Ge(100)-(2×1), with one H on each dimer atom, recoil ejection of GeH from the surface, kick 25° from the outward normal at a random open azimuth to the group GeH as a whole, which has 3 Ge-Ge bonds to the surface and whose Ge lies 1.45 Å below the highest atom, 1.28 nm² cell at 0 K, one trajectory after a recoil of 7.703 eV / r²SCAN molecular dynamics / restoring force on the GeH group at t = 13.2 fs 3.03 eV/Å / restoring force on the GeH group at t = 28.33 fs 3.80 eV/Å / restoring force on the GeH group at t = 45.68 fs 2.03 eV/Å / restoring force on the GeH group at t = 69.37 fs 1.49 eV/Å / restoring force on the GeH group at t = 99.1 fs 0.49 eV/Å / restoring force on the GeH group at t = 134.16 fs 0.38 eV/Å